Computed values

Gd₂VO₅ (#14) / r2SCAN+U / energy of formation: -3.3 eV per atom
Mn₂VS₄ (#74) / r²SCAN / energy of formation: -1.1 eV per atom
Pr₂Co₂Al (#71) / r²SCAN / energy of formation: -0.1 eV per atom
SnMoO₃ (#160) / r2SCAN+rVV10 / energy of formation: -1.7 eV per atom
NiTa4N3 (P63/mmc) / r²SCAN / energy of formation: -0.8 eV per atom
CuTaF₈ (#14) / r2SCAN+rVV10 / energy of formation: -2.8 eV per atom
LiAlSi2 (Imm2) / r²SCAN / energy of formation: -0.1 eV per atom
Co₂GeTe₅ (#55) / r2SCAN+rVV10 / energy of formation: -0.2 eV per atom
Be4AlO4N (P1) / r²SCAN / energy of formation: -2.6 eV per atom
Li₃CaCuTe₃ (#11) / r2SCAN+rVV10 / energy of formation: -1.1 eV per atom
antimony(V) oxide (#15) / r²SCAN / energy of formation: -1.4 eV per atom [measured: formation enthalpy -232 kcal/mol (298 K)]
KAl₂SbO₆ (#12) / r²SCAN / energy of formation: -2.5 eV per atom
Ti6MnGe (P-4) / r²SCAN / energy of formation: -0.2 eV per atom
V₂PdZn (#123) / GGA-PBEsol / energy of formation: -0.1 eV per atom
BeCN₂ (#62) / r²SCAN / energy of formation: -0.5 eV per atom
Nb₃N (#63) / r²SCAN / energy of formation: -0.6 eV per atom